PBEsol on r2SCAN geometries predicts that Zn dissolved in NbSi2 [P6_222] (chemical-potential range limited by precipitation of the pure elements or by vacancies forming spontaneously, without other compounds as competing phases) (remark: the same calculation in r2SCAN missed its lab check) has a Q (V_Si mechanism, equilibrium, Nb-rich, from the most stable site) of 2.60 eV and an activation energy for Si-vacancy-mediated diffusion at equilibrium under Si-rich conditions, referenced to the most stable site of 3.58 eV.
optB86b-vdW on r2SCAN geometries gives dissolved Sn in RhSi [Pnma] (rich limits set by the pure elements or spontaneous vacancies, ignoring other compounds) (remark: the same calculation in r2SCAN missed its lab check) a Q (V_Si mechanism, equilibrium, Rh-rich, from the most stable site) of 2.57 eV and an activation energy for Si-vacancy-mediated diffusion at equilibrium under Si-rich conditions, referenced to the most stable site of 4.13 eV.
optB86b-vdW on r2SCAN geometries gives Sn dissolved in TiSi2 [Cmcm] (chemical-potential range limited by precipitation of the pure elements or by vacancies forming spontaneously, without other compounds as competing phases) (remark: the same calculation in r2SCAN missed its lab check) a Q (V_Si mechanism, equilibrium, Ti-rich, from the most stable site) of 0.43 eV and an activation energy for Si-vacancy-mediated diffusion at equilibrium under Si-rich conditions, referenced to the most stable site of 1.28 eV.
PBEsol on r2SCAN geometries gives Be dissolved in IrSi [Pnma] (chemical-potential range limited by precipitation of the pure elements or by vacancies forming spontaneously, without other compounds as competing phases) (remark: the same calculation in r2SCAN missed its lab check) a Q (V_Si mechanism, equilibrium, Ir-rich, from the most stable site) of 2.95 eV and an activation energy for Si-vacancy-mediated diffusion at equilibrium under Si-rich conditions, referenced to the most stable site of 5.99 eV.